Simulation summary

Calculations on orthorhombic Rb2SbF5 (space group Cmcm) (gap: HSE06, wavelength: 589, thickness: 500) with r²SCAN with independent particles and HSE06's gap yield a difference in optical absorption threshold between polarizations of 0.12 eV, an absorption coefficient at 589 nm of 0.00 per μm, a theoretical maximum solar cell efficiency for a film 500 nm thick of 0.0 %, a high-frequency dielectric constant ε∞ in the independent-particle approximation of 2.33 and an Abbe number of 43.5.